crystal & symmetry & case & method & remark & result \\
\hline
Ti substituting for Al at the coincidence interface of RuAl(110) with N-terminated TiN(111) & - & 1 solute per 1.64 nm², 13:21 surface unit cell match, twist angle 11.3°, TiN strain 1.7% and -1.2% & GGA-PBEsol & not checked against measurements; an idealized interface, with no sites tried inside the TiN & minimum segregation energy over all sites, relative to a substitutional site in bulk RuAl (negative if bound) -0.85 eV \\
a-SiOₓ (x = 1.5, Si$_{44}$O$_{66}$ model) & - & one NH3 molecule, at one cell's bottleneck, in a ring of 10 Si and 4 O atoms, centred 1.7 Å from the nearest atom of the undisturbed glass, closest contact H to O 1.98 Å & transition-state theory on r²SCAN+rVV10 & not checked against measurements; the glass is a bond-switching model; for the intact gas, which may also react with the glass; a lower path may be missing; uncertain by an order of magnitude or more; a real film may be far more permeable & log₁₀[P/(mol m⁻¹ s⁻¹ Pa⁻¹)] (that cell, dilute gas, 200 °C) -23.3; log₁₀[P/(mol m⁻¹ s⁻¹ Pa⁻¹)] (that cell, dilute gas, 400 °C) -21.1; log₁₀[P/(mol m⁻¹ s⁻¹ Pa⁻¹)] (that cell, dilute gas, 900 °C) -18.8 \\
the reaction Rh(cod)(Cp)* + O* → Rh(cyclo[CH2CH2CHCHCH2CHCHCH])(Cp)* + OH* on Rh(211) precovered with 7.9 O per nm² & - & 1.78 nm² cell, cod: 1,5-cyclooctadiene & r²SCAN+rVV10//rev-vdW-DF2 & the same calculation in rev-vdW-DF2 missed its lab check on clean surfaces' barriers; the barrier may be too high, as the path starts above the reactants' lowest state; the layer rearranges into a higher form than its reference, and a lower one may exist; the slab's lower magnetic state isn't used; the clean surface's cell may differ in width; it binds differently on the clean surface & transition-state destabilization relative to the clean surface, both energies referenced to the gas (positive = less stable) 3.22 eV \\
bare β-Ga2O3(010) & - & ordered monolayer of the sulfonic acid C6H6O3S (R-SO3H → RSO3* + H*, R = phenyl, H* on a surface anion), 1.46 molecules per nm², 1 per cell & optB88-vdW on rev-vdW-DF2 geometries & not checked against measurements; the uncoated surface has a lower, rebuilt form & reaction energy per molecule relative to the uncoated surface and gas-phase molecules (negative = favorable) -3.95 eV \\
fluorinated ($\bar{1}$11) surface of monoclinic HfO$_2$ with 18.3 F atoms per nm² & - & surface Hf atom (bonded to 3 O and 4 F, and to S of the adsorbate; 2.1 Å below the adsorbate-free surface's top heavy atom) beside intact adsorbed BuSH, coverage 0.76 × 10¹⁴ cm⁻² & HSE06 ΔSCF on r²SCAN+rVV10 geometries & its lab check passed, but had no case like this; the surface is metastable, as it has a lower form; its calibration, in a metal, may not carry over; a bond of the surface opens; less sure, as electrons probably drifted into a level that the hole pulls down; less sure for a transition metal in a compound & binding energy E$_b$ of the hafnium 4f7/2 level with respect to the vacuum level of the surface without adsorbates (calibrated to one measured line) 24.76 eV \\
hydroxylated α-cristobalite SiO$_2$(101) with 4.9 single silanols per nm² & - & reaction O-Y(MeCp)2* + O3 → O-Y(MeCp)(MeCpO3)* (oxidant's insertion; following O-H* + Y(MeCp)3 → O-Y(MeCp)2* + MeCpH; the grafted Y is bonded to one O and one OH of the surface), 1.63 nm² supercell & r²SCAN+rVV10 & not checked against measurements; an electron probably moves on adsorption; its electronic state is in doubt; one determinant describes ozone poorly; the surface has already gained unpaired spins & E$_a$ from the adsorbed state 0.22 eV \\
an O vacancy with added N near the interface of orthorhombic HfO2(100) on amorphous SiO2 & - & 0.7 Å into the orthorhombic HfO2 from interface 1 & HISS & one site in one model; a lower state of another sort isn't counted; the defect moves or rebonds away from this site; includes a wider rearrangement of the stack; its depth differs with its charge; not checked against measurements & binding energy (positive if bound) relative to a free N atom (Fermi level at the VBM of orthorhombic HfO2) 9.16 eV \\
antiparallel bilayer of MgBr$_2$ with its top layer displaced by 1/6 of the long cell diagonal from AbC CbA stacking & - & sites lettered from the bottom, anions in capitals, AbC AcB is at 1/3 & r²SCAN+rVV10 & not checked against measurements & ΔE vs. AbC AcB stacking 32.29 meV per unit cell; interlayer separation measured between the facing planes of atoms 3.639 Å; potential step (top vacuum minus bottom vacuum) -0.7 mV \\
overlayer of Al$_2$O$_3$ on (001)-oriented In$_{0.5}$Ga$_{0.5}$As terminated by arsenic atoms & - & Al atom (bonded to 3 O at 1.82 to 1.90 Å and 2 Al at 2.66 to 2.83 Å; 1.2 Å from the defect's centre; 3.7 Å into the amorphous Al2O3 from the interface) at an O vacancy (charge 0; 2.8 Å into the amorphous Al2O3 from the interface) in a stack & HSE06 ΔSCF & atoms' shifts narrowly missed their lab check; one small model of the interface; the alloy is an ordered stand-in; the frozen core made Al's shifts 12% off in test molecules; not converged with the cell's size & ΔE$_B$(Al 2p) relative to the same atom in the defect-free system -1.16 eV \\
activated complex in the gas-phase protolytic reaction between RhCl3 and CH3SH that yields Rh(CH3S)Cl2 and HCl & - & triplet PES & ωB97X-D3(BJ) & - & length of the Rh-Cl bond being cleaved 2.54 Å; Rh-Cl Mayer bond order (breaking bond) 0.52; length of the H-S bond being cleaved 1.85 Å; H-S Mayer bond order (breaking bond) 0.29; r_Rh–S (forming bond) 2.24 Å; MBO(Rh···S) for the bond being formed 1.00 \\
BHF$_2$* → BF$_2$* + H* on Pt(111) & - & - & RPBE//rev-vdW-DF2 & not checked against measurements & energy change of the surface reaction, each species adsorbed on its own -0.84 eV \\
N at the Σ19 (331)[1-10] symmetric tilt grain boundary in fcc Cu & - & one solute atom per 1.11 nm² & RPBE & the same calculation in r2SCAN missed its lab check & minimum segregation energy over all sites, relative to an interstitial site in bulk Cu (negative if bound) -0.48 eV \\
SiH$_3$(NiPr$_2$) adsorbed on OH/H$_2$O-terminated GaN(0001), 3 OH and 1 H$_2$O per 4 top Ga atoms & - & non-dissociative adsorption, θ = 0.95 nm⁻² & r²SCAN+rVV10 & not checked against measurements; the slab has an unscreened polarization field; the surface is metastable, as it has a lower form & energy of adsorption, negative when adsorption is favorable -0.58 eV \\
Ga$_3$AlP$_4$ (gallium aluminum phosphide) & No. 215 & Pd substituting for Ga (PdGa), ordered alloy & r²SCAN & - & Bader charge of the Pd atom in charge state -2 -0.13 e; Bader charge of the Pd atom in charge state -3 -0.26 e \\
amorphous InGaZnO$_4$ with 6.9 OH/nm² & - & band of the antisymmetric deformation of CH3 bonded to Ga (2 modes per cell) at the reacting site after the step O-GaMe2* + H2O → O-GaMe(OH)* + CH4 (earlier: GaMe3 binds at O-H and loses Me as CH4), 1.2 nm² surface cell & rev-vdW-DF2 & not checked against measurements; one small patch, and a learned potential made the glass; the product may have lower forms & IR intensity per cell with the field normal to the surface 0.2 km/mol \\
AlN (P63mc) with Ge on 2.78% of the Al sites (1.3×10²¹ cm⁻³) & - & periodic array of neutral dopants, at the undoped r2SCAN lattice, no spin-orbit coupling & r²SCAN & not checked against measurements & calculated mean height above the valence band edge of the majority-spin impurity band in the forbidden gap 3.83 eV; calculated bottom of the majority-spin impurity band in the band gap, measured from the valence band maximum 3.63 eV; calculated top of the majority-spin in-gap impurity band relative to the VBM 3.92 eV; filling fraction of the dopant-induced majority-spin band in the gap 100 %; Ge character of the majority-spin in-gap impurity band 34 %; total projected weight on Ge's neighbors of the in-gap impurity states in the majority spin channel 50 % \\
the reaction MoOCl4(g) + 3 HCOOH(g) → Mo(s) + 3 CO2(g) + 4 HCl(g) + H2O(g) & - & - & ωB97M-V with measured sublimation enthalpies & this method missed its lab check & ΔH(298 K) of reaction -1.50 eV \\
reaction [RuO(OH)$_4$] + C$_4$H$_6$O$_6$ ⇌ [RuO$_2$(C$_4$H$_4$O$_6$)(H$_2$O)] + 2 H$_2$O in aqueous solution & - & ligand, in any protonation state: L-tartrate & ωB97M-V/SMD//B3LYP-D4 with 12 explicit outer waters & not checked against measurements, and ωB97M-V/SMD's mean absolute error on binding constants is 2.5 log units; a structure keeps a stray imaginary mode & log_10 K (25 °C) 3.7; standard molar Gibbs energy of reaction at 25 °C -20.8 kJ mol⁻¹ \\
wurtzite ZnO(10$\bar{1}$0) slab with 11.9 hydrogen atoms adsorbed per square nanometer of its initially bare face & - & 1.34 nm² supercell & r²SCAN+rVV10 & a rebuilt layer, which a real surface needn't reach & mean Bader charge of lifted surface O bonded to 1 H from the added atoms, before modification -1.26 e; mean net Bader charge after modification, lifted surface O atoms bonded to 1 added H atoms -1.23 e; average length of the intact O–Zn back bonds before surface modification (lifted surface O bonded to 1 added H) 1.888 Å; mean bond length after surface treatment for the retained back bonds to zinc of a lifted surface oxygen atom binding 1 added H 1.961 Å \\
H-covered GaP(001)-2×2 & - & reaction Ga(C2H5)3(g) + H* → Ga(C2H5)2* + C2H6(g) (exchange with a surface group; the molecule's C atom bonds to the surface group's H atom, and the rest of the molecule stays on the surface) at a surface P atom, one H on each dimer, 1.18 nm² cell & HSE06-D3(BJ)//r²SCAN+rVV10 & not checked against measurements; includes a rearrangement after desorption & desorption energy of the gas-phase product -0.05 eV \\
Co_i in amorphous La$_2$Hf$_2$O$_7$ & - & charge state 0, averaged over cells & r²SCAN & not checked against measurements; a learned potential made the glass & E$_m$ for migration 10 Å away from the lowest-energy site 1.38 eV \\
cubic boron monoarsenide & - & Au substituting for B (AuB), each chemical potential set to the energy per atom of the pure element & HSE & not checked against measurements & formation energy ΔE$_f$ with the Fermi level at the center of the bandgap 3.93 eV; ground-state defect charge for E$_F$ − E$_V$ = E$_g$/2 0.00 e; energy of formation for net charge +1 with the electron chemical potential at the VBM 3.57 eV; energy of formation for net charge 0 with the electron chemical potential at the VBM 3.93 eV; energy of formation for net charge -1 with the electron chemical potential at the VBM 4.85 eV; energy of formation for net charge -2 with the electron chemical potential at the VBM 6.39 eV \\
the reaction SiBr3N(CH3)2* → SiBr2N(CH3)2* + Br* on Mo/Si-terminated tetragonal MoSi2(110) & - & - & harmonic transition-state theory on optB88-vdW//rev-vdW-DF2 & the same calculation in rev-vdW-DF2 missed its lab check on barriers; further bonds break past the saddle & log10 of the backward rate constant in site⁻¹ s⁻¹ at 300 °C and unit coverages 5.6; log10 of the reaction probability per incident gas molecule at 300 °C 0.0 \\
originally adsorbate-free Si(100) with buckled dimer rows in p(2×2) order, with 5.1 HCl nm⁻² added by adsorption & - & 1.18 nm² supercell & r²SCAN+rVV10 & a rebuilt layer, which a real surface needn't reach; from a provisional projection & pre-modification mean ICOHP of the Si-Si back bonds that survive, at surface Si that becomes bonded to 1 added H -5.51 eV; avg. ICOHP (Si–Si back bonds, intact), after modification, surface Si bound to 1 added H -5.42 eV \\